DFT results

Within LAK, Si substituting for Zr in a stack of orthorhombic Hf$_{0.5}$Zr$_{0.5}$O$_{2}$ sandwiched between TiN(111) electrodes (2.1 Å from the electrode's outer plane at interface 1, at a site bonded to 6 O, 6.3×10¹³ per cm²) (remark: one site in one model; the defect moves or rebonds away from this site; includes another atom's leaving its site; includes a wider rearrangement of the stack; the oxide holds a little charge at the Fermi level; only its sign was checked against measurements) is found to have a shift of the electron barrier (positive if the effective work function rises) of 0.08 eV.
Cl_O in an amorphous-HfO$_{2}$ stack between TiN(001) electrodes carrying 5.2×10¹⁴ additional O per cm² (2.3 Å from the outermost atomic plane of the electrode at interface 1, coordinated by 1 Hf and 1 Ti, 8.6×10¹³ cm⁻²) was studied in LAK (remark: one site in one model; only its sign was checked against measurements), where its shift of the electron barrier (positive if the effective work function rises) equals -0.04 eV.
Within LAK, Al at Ti's lattice site in an m-ZrO$_{2}$(010) stack between TiN(001) electrodes (in the interfacial atomic layer of the electrode at interface 1, 5 N and 1 O nearest neighbours, areal density 9.2×10¹³ cm⁻²) (remark: one site in one model; the oxide holds a little charge at the Fermi level; only its sign was checked against measurements) is found to have a shift of the electron barrier (positive if the effective work function rises) of 0.01 eV.
Within LAK, N_O in the Ti$_{3}$AlC(001)/m-HfO$_{2}$(001)/Ti$_{3}$AlC(001) stack (1.7 Å from the outermost atomic plane of the electrode at interface 1, coordinated by 2 Hf and 1 Ti, 7.5×10¹³ cm⁻²) (remark: one site in one model; the defect moves or rebonds away from this site; only its sign was checked against measurements) is found to have a shift of the electron barrier (positive if the effective work function rises) of 0.13 eV.
Within PBEsol, La-for-Hf substitution in a monoclinic HfO$_{2}$(010) stack with Pt(111) electrodes on both sides (2.3 Å from the electrode's outer plane at interface 1, at a site bonded to 7 O, 9.4×10¹³ per cm²) (remark: one site in one model; includes another atom's leaving its site; only its sign was checked against measurements) is found to have a shift of the electron barrier (positive if the effective work function rises) of 0.02 eV.
the Si_Al substitution in the TaN(001)/amorphous Al$_{2}$O$_{3}$/TaN(001) sandwich containing 4.8 extra O per nm² (2.9 Å from the electrode's outer plane at interface 1, at a site bonded to 4 O, 8.0×10¹³ per cm²) was studied in LAK (remark: one site in one model; includes a wider rearrangement of the stack; only its sign was checked against measurements), where its shift of the electron barrier (positive if the effective work function rises) equals -0.34 eV.
Within r²SCAN, O-site N in an o-phase Hf$_{0.5}$Zr$_{0.5}$O$_{2}$ capacitor with W(001) top and bottom electrodes (1.8 Å from the outermost atomic plane of the electrode at interface 2, coordinated by 1 W and 2 Zr, 7.5×10¹³ cm⁻²) (remark: one site in one model; only its sign was checked against measurements) is found to have a shift of the electron barrier (positive if the effective work function rises) of -0.04 eV.
Within LAK, interstitial O in a stack of amorphous Al2O3 between W(110) electrodes with 6.2 more O per nm² (1.4 Å from the electrode's outer plane at interface 1, 8.8×10¹³ per cm²) (remark: one site in one model; only its sign was checked against measurements) is found to have a shift of the electron barrier (positive if the effective work function rises) of 0.22 eV.